First-principles data

r²SCAN+rVV10 run on otherwise H-saturated Si(001)(2×1), reaction SiH3* + H* → SiH2* + H2(g) (elimination from an adsorbed fragment; the group's H leaves with the other site's H) at the two atoms of one dimer (Ge-SiH3 and Ge-H), slab model with a 2.36 nm² lateral cell (remark: not checked against measurements; a spin crossing wasn't calculated) finished: barrier height = 2.43 eV, overall activation energy, largest rise from any state to a later one, with desorption included = 2.43 eV
rev-vdW-DF2//r²SCAN+rVV10 run on amorphous Al2O3 with 7.2×10¹⁴ OH/cm², reaction O-H* + RuO4 → O-RuO3(OH)*, 1.11 nm² of surface per supercell (remark: r2SCAN+rVV10 missed its lab check on barriers; includes a surface proton's move; one patch of a glass that a learned potential made; other bonds change too; the slab has a lower form) finished: activation barrier from the adsorbed state = 1.24 eV
r²SCAN+rVV10 run on α-cristobalite SiO2(101) with 4.9 single Si-OH groups per nm², etch step (*O)2SiF2 + HCl(g) + H2O(g) → (*O)SiClF2 + *OH + H2O(g) (HCl breaking the Si-O back bond, with H2O as the proton's relay; once the site has reacted with 1 HF), periodic surface cell, 1.63 nm² in area (remark: this method missed its lab check on barriers; a higher saddle may lie on the way; the saddle covers only a later part of the step; the saddle covers only part of the step) finished: energy barrier from the start of the reaction path = 1.01 eV, transition-state energy vs. reactants at infinite separation = -0.02 eV, reverse barrier from the adsorbed products = 0.36 eV
RPBE//r²SCAN+rVV10 run on adsorbate-free W(110), reaction Ru(dmbd)(CO)3 → Ru(dmbd)(CO)2* + CO* (dissociative adsorption; dmbd = 2,3-dimethylbutadiene), slab model with a 1.13 nm² lateral cell (remark: r2SCAN+rVV10 missed its lab check on barriers) finished: activation energy from the adsorbed state = 0.49 eV, saddle-point energy relative to the separated reactants = -1.74 eV, activation energy of the reverse reaction = 0.27 eV